First-principles data

1. Fe2Rh in Cmcm: r²SCAN V_zz at the Rh nucleus 0.46 ×10²¹ V/m², (V_xx − V_yy)/V_zz at the Rh site 0.34
2. La5In2Ga in Pbam: r²SCAN elastic stiffness constant C44 27.7 GPa, elastic stiffness constant C55 25.6 GPa, elastic stiffness constant C66 14.8 GPa
3. Na2CuF4 in P21/c: r2SCAN+U d_NN(Cu–F) 1.90 angstrom, d_NN(Na–F) 2.27 angstrom
4. La4SiPBr2 in P2/m: r2SCAN+rVV10 Re(ε) at 633 nm 2.7, imaginary part of the relative permittivity at 633 nm 4.4
5. Na2MgHf2S6 in C2/m: r²SCAN unsigned quadrupole coupling constant (QCC) of Mg 2.16 MHz, highest pure quadrupole resonance frequency of magnesium 0.648 MHz, V_zz at the Hf nucleus 1.00 ×10²¹ V/m², (V_xx − V_yy)/V_zz at the Hf site 0.11, unsigned quadrupole coupling constant (QCC) of Hf 81.6 MHz, highest pure quadrupole resonance frequency of hafnium 17.5 MHz
6. RbLi2Br3 in Immm: r2SCAN+rVV10 atomic volume 26.9 Å3/atom
7. MnPd5Ga in P4/mmm: r²SCAN formation energy -0.42 eV per atom
8. Mo2Rh6Pt in Fmmm: r²SCAN formation energy -0.18 eV per atom
9. Ba2Au2In3 in C2/m: r²SCAN product of resistivity and electron mean free path along the least favourable axis 29.2 ×10⁻¹⁶ Ω m²
10. YAg2Ga2 in I4/mmm: r²SCAN width of the photon-energy range with hyperbolic dispersion 0.00 eV, absorptive part ε_2 of the interband dielectric function averaged from 800 to 2500 nm 24
11. BaPdGa in P213: r²SCAN electronic DOS at the Fermi energy 0.64 per eV per atom
12. GdMgZn2 in Fm-3m: r²SCAN number of electrons in occupied 5d states per Gd atom 3.4, band center ε_5d − E_F of occupied Gd states -2.10 eV, number of electrons in occupied 4f states per Gd atom 7.0, band center ε_4f − E_F of occupied Gd states -5.45 eV, number of electrons in occupied 3d states per Zn atom 9.9, band center ε_3d − E_F of occupied Zn states -7.49 eV